{"compound": "Nb5Mo3", "space_group": "P4/mmm", "system": "+2% biaxial strain in the (100) plane, other dimensions held", "method": "r²SCAN", "lowest optical phonon at the zone centre (negative if imaginary) [cm⁻¹]": 34.50}